The recoil ejection of Mo from the surface of clean Mo(100) (6.766 eV of kinetic energy imparted along the outward normal to the outermost Mo, bound to the surface by 9 Mo–Mo bonds, 0.79 nm² supercell at 0 K, one MD run) was studied in r2SCAN molecular dynamics, where its rise of the Mo (at 15.36 fs) equals 0.55 Å, its rise of the Mo (at 32.39 fs) equals 1.08 Å, its rise of the Mo (at 48.56 fs) equals 1.52 Å, its rise of the Mo (at 71.17 fs) equals 2.05 Å, its rise of the Mo (at 98.31 fs) equals 2.58 Å and its rise of the Mo (at 125.39 fs) equals 3.02 Å.